Computed values

| Crystal | Space group | System | Theory | Remark | Result |
|---|---|---|---|---|---|
| cubic SrTiO$_3$ | - | $\mathrm{B_{O}}$ center, atoms exchanged with reservoirs of the pure elements | r²SCAN with HSE06 band edges | an unsure finite-size correction; not checked against measurements | formation energy with Fermi level in mid gap -0.93 eV; most stable charge with Fermi level in mid gap 5 e |
| HfZrO4 | Cmmm | Sc on Hf's site, with the pure elements as reservoirs | rev-vdW-DF2 with HSE06 band edges | not checked against measurements | formation energy with Fermi level in mid gap 0.61 eV; most stable charge with Fermi level in mid gap -1 e |
| monoclinic As$_2$Se$_3$ | C2/m | $\mathrm{Cr_{As}}$ center, 4i Wyckoff site, 6 Se neighbours, mean distance 2.68 Å, chemical potentials set to the elemental phases | HSE06 | a hybrid suits this metal reservoir poorly; not checked against measurements | formation energy with Fermi level in mid gap -2.27 eV; most stable charge with Fermi level in mid gap 0.00 e; formation energy with Fermi level at valence band top (charge 0) -2.27 eV |
| trigonal Te | P3121 | interstitial W, with the pure elements as reservoirs | HSE06 | an unsure finite-size correction; a lower state may be missing; a hybrid suits this metal reservoir poorly; not checked against measurements | formation energy with Fermi level in mid gap 3.00 eV; most stable charge with Fermi level in mid gap 0.00 e; formation energy with Fermi level at valence band top (charge +3) 2.39 eV; formation energy with Fermi level at valence band top (charge +1) 2.66 eV; formation energy with Fermi level at valence band top (charge 0) 3.00 eV; formation energy with Fermi level at valence band top (charge -2) 4.44 eV |